[PBEsol] Al₂CuIrRu₂(101) surface (P4/mmm), t_film = 8.4 Å: surface energy per unit area = 2.66 J/m^2
[PBEsol] NY₅(112̄0) surface (R3̄m), t_film = 5.2 Å: surface energy per unit area = 1.29 J/m^2
[r2SCAN] C₄HfMoZr₂(010) surface (C2/m), t_film = 4.8 Å (remark: doubtful: it includes the strain energy of another functional's geometry): surface energy per unit area = 3.27 J/m^2
[LDA] NiRuSc₂(110) surface (P4/mmm), t_film = 11.2 Å (remark: doubtful: it includes the strain energy of another functional's geometry): surface energy per unit area = 2.17 J/m^2
[r2SCAN] ordered Mg₀.₅Zn₀.₅Te(100) surface (Pna2₁), t_film = 11.4 Å: surface energy per unit area = 0.32 J/m^2
[PBEsol] Mg₂Rh₂Sr(100) surface (P4/mbm), t_film = 7.8 Å: surface energy per unit area = 1.45 J/m^2
[r2SCAN] Pd5Ag (P4/mmm), (110) surface, 11.7 Å film: surface energy per unit area = 1.60 J/m^2
[mBEEF] Ba₂Bi₂Mg(110) surface (Cmc2₁), t_film = 19.2 Å (remark: doubtful: it includes the strain energy of another functional's geometry): surface energy per unit area = 0.62 J/m^2
[HSEsol] Mo₃W₄(110) surface (C2/m), t_film = 4.3 Å (remark: doubtful: it includes the strain energy of another functional's geometry): surface energy per unit area = 3.84 J/m^2
[PBEsol] AlY₂Zn(110) surface (P4/mmm), t_film = 7.5 Å: surface energy per unit area = 1.23 J/m^2
[r2SCAN] MoO₄Zr(110) surface (I4₁/amd), t_film = 5.3 Å: surface energy per unit area = 1.82 J/m^2
[LDA] HgZn2Te3 (P3m1), (11-20) surface, 8.8 Å film (remark: doubtful: it includes the strain energy of another functional's geometry): surface energy per unit area = 0.36 J/m^2
[PBEsol] YScIn2N4 (P4mm), (110) surface, 4.7 Å film: surface energy per unit area = 0.94 J/m^2
[SevenNet-0 (machine-learned potential)] V4CrMn3 (P4/mmm), (110) surface, 6.0 Å film: surface energy per unit area = 2.99 J/m^2
[HSE06] As₅BGa₂In₂(100) surface (I4̄m2), t_film = 5.9 Å (remark: doubtful: it includes the strain energy of another functional's geometry): surface energy per unit area = 0.61 J/m^2
[r2SCAN+rVV10] Li2Ba2ZrS5 (C2/m), (010) surface, 6.0 Å film: surface energy per unit area = 0.91 J/m^2